Calculated properties

- Au3IrLa2Ge4 (P4mm): r2SCAN N(E_F) including spin-orbit coupling 0.34 per eV per atom
- Ti3FeIr2 (P4/mmm): r2SCAN N(E_F) including spin-orbit coupling 0.55 per eV per atom, E_coh (SOC) 5.94 eV/atom
- Tl3Dy (Pm-3m): r2SCAN N(E_F) including spin-orbit coupling 0.55 per eV per atom
- Ba3Sn2N2 (P21/m): r2SCAN+rVV10 N(E_F) including spin-orbit coupling 0.18 per eV per atom
- GaMn4Hf (F-43m): r2SCAN N(E_F) including spin-orbit coupling 0.57 per eV per atom
- Sn2NiTi6 (P-62m): r2SCAN N(E_F) including spin-orbit coupling 0.57 per eV per atom
- AlTaHfC (P-6m2): r2SCAN N(E_F) including spin-orbit coupling 0.31 per eV per atom, E_coh (SOC) 6.88 eV/atom
- La3Cu3Au2 (Cmcm): r2SCAN N(E_F) including spin-orbit coupling 0.70 per eV per atom